Simulation summary

1. Mn2Co2Ir2AlSi in P-4m2, 193Ir Mössbauer spectrum: DFT-r2SCAN electric quadrupole splitting at the iridium nucleus -0.32 mm/s, electric field gradient (EFG) Vzz at iridium nuclei -1.85 ×10²¹ V/m², EFG asymmetry (Ir) 0.94
2. ZrIrZn11 in C2/m, 193Ir Mössbauer spectrum: DFT-r2SCAN electric quadrupole splitting at the iridium nucleus 0.69 mm/s, electric field gradient (EFG) Vzz at iridium nuclei 3.90 ×10²¹ V/m², EFG asymmetry (Ir) 1
3. Ba₅Au₂In in I4/mcm, No. 140, 197Au Mössbauer resonance: DFT-r2SCAN electric quadrupole splitting at the gold nucleus 1.86 mm/s, electric field gradient (EFG) Vzz at gold nuclei 16.4 ×10²¹ V/m², EFG asymmetry (Au) 0.67
4. Ba₂IrBiN in P4/mmm, No. 123, 193Ir Mössbauer resonance: r2SCAN+rVV10 electric quadrupole splitting at the iridium nucleus -9.70 mm/s, electric field gradient (EFG) Vzz at iridium nuclei -62.9 ×10²¹ V/m², EFG asymmetry (Ir) 0.00